First-principles data

HSE06 hybrid DFT gives N-on-O substitution near the SiO₂/polar GaN interfaces (2.6 Å into the amorphous SiO2 from interface 2, the N face, (000-1), of GaN against SiO2, at a site bonded to 2 Si) (remark: one site in one model) a total spin magnetization in charge state +1 of 0.00 Bohr magnetons, a shortest interatomic distance from the N atom to a bonded neighbour, O, charge state +1 of 1.473 Å and an atomic charge of N in the intrinsic atomic orbital basis, charge state +1 of -0.63 e.
PBEsol ΔSCF on r²SCAN+rVV10 geometries predicts that a C atom (bonded to 3 H and C; one of 4 alike) of intact adsorbed Si(OEt)4 on pristine (001) facet of m-HfO₂ (coverage 0.95 per nm²) (remark: its lab check passed, but had no case like this; the surface is metastable, as it has a lower form; partly dissociated, with a bond stretched by over 18%; at best metastable, as a reacted form is lower) has a BE(C 1s) relative to E_vac of the surface prior to adsorption (single-line experimental calibration) of 290.40 eV.
PBEsol + Kubo-Greenwood predicts that random substitution of aluminum by rhenium in RuAl (Pm3̄m, cubic) (2.8 per 100 lattice sites, or 6% of the Al sites, atoms at rest, averaged over directions) has a residual resistivity ρ_0 of 16.9 μΩ·cm and a specific residual resistivity of the defects ρ_0/c of 6.0 μΩ cm per % of sites.
PBEsol with spin-orbit coupling gives 1L-NbOBr₂ in the NbOI₂-type phase (at -1% biaxial strain, relaxed from a polar start) (remark: not checked against measurements) a calculated band gap of 0.76 eV.
r²SCAN+rVV10 predicts that the etch step PF3(g) → F (on 2 Mo) + PF2 (near the surface, with no covalent bond to it) (PF3 breaking its P-F bond) on monolayer MoS2, with one top S in 16 missing (1.40 nm² cell) (remark: charges from the smooth valence density) has a summed Bader partial charge of the atoms supplied by the gas (transition state) of -0.38 e and a total Bader charge Q of the gas-derived atoms in the adsorbed-product structure of -0.69 e.
r²SCAN+rVV10 on rev-vdW-DF2 geometries gives an ordered monolayer of the amine C18H39N (R-NH2 → RNH2*, R = octadecyl) on pristine Ir(111) (4.49 molecules per nm², 2 per cell) (remark: this kind of calculation missed its lab check; such changes were mostly too negative) a work-function modification Δϕ due to the coating of -3.49 eV.
HSE06 on r²SCAN geometries gives an In atom (bonded to 5 O; 3.93 Å from the defect) at an O vacancy with one H 2.3 Å away (charge -1; as H on metal; the missing O was bonded to 1 In, 2 Ga and 1 Zn; the metals nearest to the vacant site are Ga at 1.6 Å, In at 1.7 Å, Ga at 2.5 Å, Zn at 2.6 Å and In at 3.7 Å) in In-Ga-Zn oxide (amorphous, 1:2:1 metal atomic ratio) (remark: such values missed their lab check, which had only other elements; a learned potential made the glass; metals trap two of the electrons, and in HSE06 such forms are almost never as stable as charge +1) a ¹¹⁵In quadrupolar coupling constant C_Q of -285 MHz.
GGA-PBEsol gives a Zn monomer on Rh(111) (remark: the same calculation in r2SCAN+rVV10 missed its lab check on barriers) a lowest hopping diffusion barrier of 0.112 eV.